Calculated properties

Mo₂InGaO₈ (space group C2); HSE06 hybrid DFT; theoretical E_gap: 1.5 eV
Tl₂ZrBr₆, (001)-oriented slab, ≈12-Å-thick layer with the outermost Br substituted by Cl, indices in the ordered crystal's lattice basis; GW (G₀W₀@PBE); theoretical E_gap: 4.7 eV
RuIr₈ (space group I4/mmm), (110) surface, slab thickness = 5.7 Å; HISS; vacuum work function: 5.4 eV
Mn3Ge (space group Pm-3m), (311) surface, 4.3 Å film; PBEsol+DMFT; theoretical E_gap: 0.0 eV [lab value: bulk Mn3Ge (phase not stated): band gap = 0 eV (a metal, no gap)]
La₃Al₂O₇ (space group I4/mmm), Al-site Sn, 1 in every 8 substituted; BEEF-vdW (remark: doubtful: it includes the strain energy of another functional's geometry); substitutional energy: 7.0 eV
CrAlF₆ (space group P-31c), Al-site Hg, 1 in every 6 substituted; B3LYP; theoretical largest energy gap near the Fermi level: 4.441 eV; theoretical gap between the highest occupied and lowest unoccupied levels: 0.000 eV; total spin moment m_s of the cell: 17 μ_B; maximum local spin moment: 2.417 μ_B
Pb₇Se₃Te₄ (space group Cm), Pb-site Bi (site 2 of 7), 1 in every 21 substituted; DFT (PBEsol) (remark: doubtful: the k-mesh, or the interpolation on it, may be too coarse); lattice constant a: 7.693 Å; b lattice parameter: 4.419 Å; cell length c: 25.80 Å
Y₁₀Sn₃Te₃ (space group P-62m), neutral Y vacancy (next to 3 Sn, 3 Te and 2 Y), 32-atom supercell, referenced to the pure elements; DFT (PBEsol); energy of formation: 1.2 eV